DFT results

crystal	space group	case	functional	remark	ionization energy [eV]
SrMg₂O₃(100) surface	Immm, orthorhombic	slab thickness = 10.0 Å	r²SCAN+D3(BJ)-ATM	-	4.66
Cu₂GeS₂Se(010) surface	Imm2, orthorhombic	slab thickness = 22.4 Å	r²SCAN+D3(BJ)	-	4.69
lithium oxide(001) surface	P4₂/mnm, tetragonal	slab thickness = 12.2 Å	HSE06 hybrid DFT	-	5.83
Mo4S5Se2Te	-	neutral Se vacancy (site 2 of 2) in a sheet, 36-atom cell	r²SCAN+rVV10	doubtful	5.46